DFT results

4H polytype SiC(11$\bar{2}$0), adsorbed F coverage 14.9 nm⁻² on the initially clean surface, 1.07 nm^2 surface supercell | r2SCAN+rVV10 (remark: a rebuilt layer, which a real surface needn't reach; from a provisional projection) | initial-state average ICOHP of the back bonds to C left unbroken, for surface Si that gains 1 added F neighbours: -8.01 eV | bond-averaged ICOHP for intact back bonds from surface Si with 1 added F to neighboring C, after modification: -7.37 eV